## AlN, point defect Ni_{Al}, charge -2, 1 unpaired electron, no free-carrier scattering, 1e20 defects/cm³
PBEsol (partly with r2SCAN force constants) + T-matrix and Boltzmann transport results
remark: the same calculation in r2SCAN missed its lab check on dopants that give free carriers; leaves out scattering by the defect's spin or reorientation; sensitive to a small gap between the defect's levels
avg. phonon-defect scattering rate (ΔM only, f = 2 THz): 0.21 ns⁻¹
avg. phonon-defect scattering rate (ΔM only, f = 3 THz): 1.3 ns⁻¹
avg. phonon-defect scattering rate (ΔM only, f = 4 THz): 6.0 ns⁻¹
avg. phonon-defect scattering rate (ΔM only, f = 6 THz): 86 ns⁻¹
avg. phonon-defect scattering rate (ΔM only, f = 8 THz): 50 ns⁻¹
avg. phonon-defect scattering rate (ΔM only, f = 12 THz): 40 ns⁻¹

## alpha-Al2O3 (space group R-3c), point defect H_{O}, charge -2, 1 unpaired electron, H relaxed off the site, like an interstitial beside a vacancy, no free-carrier scattering, 1e20 defects/cm³
r2SCAN + T-matrix and Boltzmann transport results
remark: this method missed its lab check on dopants that give free carriers; leaves out scattering by the defect's spin or reorientation
avg. phonon-defect scattering rate (ΔM only, f = 2 THz): 0.020 ns⁻¹
avg. phonon-defect scattering rate (ΔM only, f = 3 THz): 0.095 ns⁻¹
avg. phonon-defect scattering rate (ΔM only, f = 4 THz): 0.28 ns⁻¹
avg. phonon-defect scattering rate (ΔM only, f = 6 THz): 1.2 ns⁻¹
avg. phonon-defect scattering rate (ΔM only, f = 8 THz): 2.5 ns⁻¹
avg. phonon-defect scattering rate (ΔM only, f = 12 THz): 12 ns⁻¹

## GaN, point defect B_{N}, charge -1, 1 unpaired electron, no free-carrier scattering, 1e20 defects/cm³
r2SCAN + T-matrix and Boltzmann transport results
remark: this method missed its lab check on dopants that give free carriers; leaves out scattering by the defect's spin or reorientation; the change in the bonds probably reaches beyond the atoms calculated
avg. phonon-defect scattering rate (ΔM only, f = 1 THz): 9.2e-05 ns⁻¹
avg. phonon-defect scattering rate (ΔM only, f = 1.5 THz): 0.00045 ns⁻¹
avg. phonon-defect scattering rate (ΔM only, f = 2 THz): 0.0014 ns⁻¹
avg. phonon-defect scattering rate (ΔM only, f = 3 THz): 0.0069 ns⁻¹
avg. phonon-defect scattering rate (ΔM only, f = 4 THz): 0.026 ns⁻¹
avg. phonon-defect scattering rate (ΔM only, f = 6 THz): 0.044 ns⁻¹

## ZnO, point defect Pt_{Zn}, neutral, 2 unpaired electrons, Pt relaxed off the site, 1e20 defects/cm³
HSE06 (partly with r2SCAN force constants) + T-matrix and Boltzmann transport results
remark: the same calculation in r2SCAN missed its lab check; leaves out scattering by the defect's spin or reorientation
avg. phonon-defect scattering rate (ΔM only, f = 1.5 THz): 7.8 ns⁻¹
avg. phonon-defect scattering rate (ΔM only, f = 2 THz): 65 ns⁻¹
avg. phonon-defect scattering rate (ΔM only, f = 3 THz): 34 ns⁻¹
avg. phonon-defect scattering rate (ΔM only, f = 4 THz): 29 ns⁻¹

## bixbyite In2O3 (space group Ia-3), point defect Zn_{In}, C2-symmetric In site, neutral, 1 unpaired electron, 1e20 defects/cm³
r2SCAN + T-matrix and Boltzmann transport results
remark: this method missed its lab check; leaves out scattering by the defect's spin or reorientation; the change in the bonds probably reaches beyond the atoms calculated; sensitive to a small gap between the defect's levels
avg. phonon-defect scattering rate (ΔM only, f = 0.5 THz): 0.0029 ns⁻¹
avg. phonon-defect scattering rate (ΔM only, f = 1 THz): 0.044 ns⁻¹
avg. phonon-defect scattering rate (ΔM only, f = 1.5 THz): 0.22 ns⁻¹
avg. phonon-defect scattering rate (ΔM only, f = 2 THz): 0.72 ns⁻¹
avg. phonon-defect scattering rate (ΔM only, f = 3 THz): 4.2 ns⁻¹
avg. phonon-defect scattering rate (ΔM only, f = 4 THz): 17 ns⁻¹

## α-Ga2O3 (space group R-3c), Cu on Ga's site, neutral, 2 unpaired electrons, 1e20 defects/cm³
r2SCAN + T-matrix and Boltzmann transport results
remark: this method missed its lab check; leaves out scattering by the defect's spin or reorientation
avg. phonon-defect scattering rate (ΔM only, f = 1.5 THz): 0.0019 ns⁻¹
avg. phonon-defect scattering rate (ΔM only, f = 2 THz): 0.0068 ns⁻¹
avg. phonon-defect scattering rate (ΔM only, f = 3 THz): 0.049 ns⁻¹
avg. phonon-defect scattering rate (ΔM only, f = 4 THz): 0.33 ns⁻¹
avg. phonon-defect scattering rate (ΔM only, f = 6 THz): 0.81 ns⁻¹
avg. phonon-defect scattering rate (ΔM only, f = 8 THz): 1.1 ns⁻¹

## zinc-blende GaSb (space group F-43m), Sn on Sb's site, charge -1, no free-carrier scattering, 1e20 defects/cm³
r2SCAN + T-matrix and Boltzmann transport results
remark: this method missed its lab check on dopants that give free carriers
avg. phonon-defect scattering rate (ΔM only, f = 0.5 THz): 3.6e-05 ns⁻¹
avg. phonon-defect scattering rate (ΔM only, f = 1 THz): 0.00082 ns⁻¹
avg. phonon-defect scattering rate (ΔM only, f = 1.5 THz): 0.012 ns⁻¹
avg. phonon-defect scattering rate (ΔM only, f = 2 THz): 0.032 ns⁻¹
avg. phonon-defect scattering rate (ΔM only, f = 3 THz): 0.0082 ns⁻¹

## baddeleyite-type HfO2, point defect Cr_{Hf}, charge -1, 3 unpaired electrons, no free-carrier scattering, 1e20 defects/cm³
HSE06 (partly with r2SCAN force constants) + T-matrix and Boltzmann transport results
remark: the same calculation in r2SCAN missed its lab check on dopants that give free carriers; leaves out scattering by the defect's spin or reorientation; the host's anharmonic force constants fit less well than usual
avg. phonon-defect scattering rate (ΔM only, f = 1.5 THz): 0.52 ns⁻¹
avg. phonon-defect scattering rate (ΔM only, f = 2 THz): 1.6 ns⁻¹
avg. phonon-defect scattering rate (ΔM only, f = 3 THz): 10 ns⁻¹
avg. phonon-defect scattering rate (ΔM only, f = 4 THz): 34 ns⁻¹
avg. phonon-defect scattering rate (ΔM only, f = 6 THz): 48 ns⁻¹
avg. phonon-defect scattering rate (ΔM only, f = 8 THz): 29 ns⁻¹